First-principles data

InSbF6 in #12 was studied in r2SCAN, where its min. Sb–1NN distance equals 2.190 angstrom and its distance from Sb to its farthest first-shell neighbor equals 2.198 angstrom.
InGaAl2Sb2As2 in #8 was studied in HSE06, where its min. Sb–1NN distance equals 2.629 angstrom and its distance from Sb to its farthest first-shell neighbor equals 2.801 angstrom.
Within r2SCAN+D3(BJ), Sb2SSeTe in #11 is found to have a min. Sb–1NN distance of 2.529 angstrom.
Within r2SCAN, B3PAsSb in Cm is found to have a min. Sb–1NN distance of 2.213 angstrom and a distance from Sb to its farthest first-shell neighbor of 2.276 angstrom.